{"formula": "InScSi2O7", "sg": "C2, #5", "case": "+2% uniaxial strain along [010]", "xc": "DFT-LDA", "elastic strain energy [meV atom⁻¹]": 1.686, "uniaxial tensile stress (negative in compression) [GPa]": 2.369}
{"formula": "ordered Sn0.5Ge0.1Si0.4", "sg": "R3m, #160", "case": "+2% biaxial strain in the (11-20) plane", "xc": "GFN1-xTB (tight binding)", "elastic strain energy [meV atom⁻¹]": 5.570, "average in-plane stress (tensile positive) [GPa]": 1.644}
{"formula": "β-yttrium disilicate", "sg": "C2/m, #12", "case": "+2% uniaxial strain along [001]", "xc": "PET-OMat-S (machine-learned potential)", "elastic strain energy [meV atom⁻¹]": 1.948, "uniaxial tensile stress (negative in compression) [GPa]": 2.405}
{"formula": "ordered W0.75Mo0.25O3", "sg": "I4mm, #107", "case": "-0.8% uniaxial strain along [001]", "xc": "DFT (PBEsol)", "elastic strain energy [meV atom⁻¹]": 0.617, "uniaxial tensile stress (negative in compression) [GPa]": -1.545}
{"formula": "SiGe15", "sg": "P3m1", "case": "+2% biaxial strain in the (0001) plane, other dimensions held", "xc": "SevenNet-l3i5 (machine-learned potential)", "elastic strain energy [meV atom⁻¹]": 7.833, "average in-plane stress (tensile positive) [GPa]": 2.514}
{"formula": "Ag2Sr", "sg": "Imma, #74", "case": "+3% biaxial strain in the (001) plane, other dimensions held", "xc": "DFT (PBE)", "remark": "doubtful", "elastic strain energy [meV atom⁻¹]": 11.37}
{"formula": "ordered Cd0.25Zn0.75S", "sg": "P3m1, #156", "case": "+1.2% uniaxial strain along [1-100]", "xc": "Stillinger-Weber (force field)", "elastic strain energy [meV atom⁻¹]": 0.911, "uniaxial tensile stress (negative in compression) [GPa]": 1.178}
{"formula": "HfZrGe2O8", "sg": "I-4m2", "case": "-4.5% biaxial strain in the (001) plane, other dimensions held", "xc": "DFT (PBEsol)", "elastic strain energy [meV atom⁻¹]": 79.02, "average in-plane stress (tensile positive) [GPa]": -26.60}